| compound | space group | case | method | remark | result |
|---|---|---|---|---|---|
| Ta4Nb2C3 | P31m | neutral interstitial Ta, 27-atom cell | HSE06 hybrid DFT | - | density of states within about 0.4 eV of the Fermi level 0.276 states/eV per atom |
| SrTiO3 | R3m | - | HSE06 hybrid DFT | doubtful | hole mass (harmonic mean over directions) 1.085 m_e |
| Na2CdSnS4 | I-4 | (100) surface, 12.9 Å film | DFT (PBEsol) | - | theoretical band gap 1.90 eV |
| Sr3Cu4As4 | P-3m1 | neutral As vacancy defect (3-fold site), 33-atom cell, from the pure elements | HSE06 hybrid DFT | doubtful: it includes the strain energy of another functional's geometry | formation energy 3.41 eV |
| spinel Lu2FeS4 | - | - | DFT (PBEsol) | - | density of states within about 0.4 eV of the Fermi level 0.483 states/eV per atom; spin polarisation near the Fermi level -97.96 %; largest spin moment on one atom 3.227 μB |
| Mg2LaNbN4 | Pmn21 | Pr substituting for La, 1 in 4 | DFT (PBEsol) | - | substitution energy 0.21 eV |
| CaSc4Ga5 | P4/mmm | (110)-oriented surface, 9.5 Å film | DFT (PBEsol) | - | work function 3.60 eV |
| IrNi5 | P-62m | (10-10)-oriented surface, 15.0 Å film | DFT (PBEsol) | - | net magnetic moment 0.64 μB/atom |